DFT results

Crystal & Symmetry & Functional & Result \\
\hline
Rb2Np2SnSe6 & C2/m & r2SCAN+rVV10 & electron DOS effective mass 16 mₑ; conduction band effective density of states N$_{c}$ at 300 K 1.5e+21 cm^-3; energy difference from the first conduction band to the next with the same spin 0.04 eV; m$_{h}$* 6.4 mₑ; hole DOS mass m$_{dh}$ 8.0 mₑ; effective density of states in the valence band at 300 K 5.7e+20 cm^-3 \\
Ca$_{2}$MoO$_{6}$Zn & R3 & r2SCAN & electron DOS effective mass 15 mₑ; conduction band effective density of states N$_{c}$ at 300 K 1.5e+21 cm^-3; energy difference between the first and second conduction bands 0.05 eV; m$_{h}$* 2.3 mₑ; hole DOS mass m$_{dh}$ 7.5 mₑ; effective density of states in the valence band at 300 K 5.1e+20 cm^-3 \\
Cl$_{7}$Cs$_{3}$W & P4/mbm & r2SCAN+U+rVV10 & electron DOS effective mass 5.4 mₑ; conduction band effective density of states N$_{c}$ at 300 K 3.2e+20 cm^-3; energy difference from the first conduction band to the next with the same spin 0.95 eV; m$_{h}$* 8.8 mₑ; hole DOS mass m$_{dh}$ 6.4 mₑ; effective density of states in the valence band at 300 K 4.1e+20 cm^-3 \\
C7H12N4O5 & P21 & r2SCAN+rVV10 & electron DOS effective mass 24 mₑ; conduction band effective density of states N$_{c}$ at 300 K 2.9e+21 cm^-3; energy difference between the first and second conduction bands 0.00 eV; m$_{h}$* 23 mₑ; hole DOS mass m$_{dh}$ 20 mₑ; effective density of states in the valence band at 300 K 2.2e+21 cm^-3 \\
Ca6Si3O11(OH)2 & P-1 & r2SCAN & electron DOS effective mass 0.54 mₑ; conduction band effective density of states N$_{c}$ at 300 K 9.9e+18 cm^-3; energy difference between the first and second conduction bands 0.85 eV; m$_{h}$* 26 mₑ; hole DOS mass m$_{dh}$ 14 mₑ; effective density of states in the valence band at 300 K 1.4e+21 cm^-3 \\
AcAs$_{2}$Cs$_{3}$O$_{8}$ & P-3m1 & r2SCAN & electron DOS effective mass 0.41 mₑ; conduction band effective density of states N$_{c}$ at 300 K 6.7e+18 cm^-3; energy difference between the first and second conduction bands 1.33 eV; m$_{h}$* 7.8 mₑ; hole DOS mass m$_{dh}$ 12 mₑ; effective density of states in the valence band at 300 K 1.1e+21 cm^-3 \\
BaBr$_{5}$K$_{2}$Li & Cmc2$_{1}$ & r2SCAN+rVV10 & electron DOS effective mass 0.89 mₑ; conduction band effective density of states N$_{c}$ at 300 K 2.1e+19 cm^-3; energy difference between the first and second conduction bands 0.17 eV; m$_{h}$* 4.1 mₑ; hole DOS mass m$_{dh}$ 4.1 mₑ; effective density of states in the valence band at 300 K 2.1e+20 cm^-3 \\
Cl$_{4}$Tl$_{2}$V & I4/mmm & r2SCAN+U+rVV10 & electron DOS effective mass 1.7 mₑ; conduction band effective density of states N$_{c}$ at 300 K 5.6e+19 cm^-3; energy difference from the first conduction band to the next with the same spin 0.03 eV; m$_{h}$* 7.6 mₑ; hole DOS mass m$_{dh}$ 9.8 mₑ; effective density of states in the valence band at 300 K 7.8e+20 cm^-3 \\
B$_{3}$N$_{6}$NaRa$_{4}$ & Im-3m & r2SCAN & electron DOS effective mass 0.31 mₑ; conduction band effective density of states N$_{c}$ at 300 K 4.4e+18 cm^-3; energy difference between the first and second conduction bands 0.62 eV; m$_{h}$* 1.1 mₑ; hole DOS mass m$_{dh}$ 2.2 mₑ; effective density of states in the valence band at 300 K 8.1e+19 cm^-3 \\
K3GaSe3 & P21/c & r2SCAN+rVV10 & electron DOS effective mass 0.30 mₑ; conduction band effective density of states N$_{c}$ at 300 K 4.1e+18 cm^-3; energy difference between the first and second conduction bands 0.12 eV; m$_{h}$* 3.3 mₑ; hole DOS mass m$_{dh}$ 4.7 mₑ; effective density of states in the valence band at 300 K 2.5e+20 cm^-3 \\
F$_{12}$OTl$_{2}$Zr$_{3}$ & R-3m & r2SCAN & electron DOS effective mass 23 mₑ; conduction band effective density of states N$_{c}$ at 300 K 2.7e+21 cm^-3; energy difference between the first and second conduction bands 0.00 eV; m$_{h}$* 3.9 mₑ; hole DOS mass m$_{dh}$ 8.1 mₑ; effective density of states in the valence band at 300 K 5.8e+20 cm^-3 \\
NaPbRhF6 & P42nm & r2SCAN & electron DOS effective mass 9.9 mₑ; conduction band effective density of states N$_{c}$ at 300 K 7.8e+20 cm^-3; energy difference between the first and second conduction bands 0.00 eV; m$_{h}$* 8.8 mₑ; hole DOS mass m$_{dh}$ 14 mₑ; effective density of states in the valence band at 300 K 1.3e+21 cm^-3 \\